Simulation summary

We ran DFT-HSE06 on ordered Mg₀.₅Zn₀.₅Se (P3m1) ((0001) plane strained biaxially by +0.8%) and found that its calculated smallest direct gap is 2.578 eV.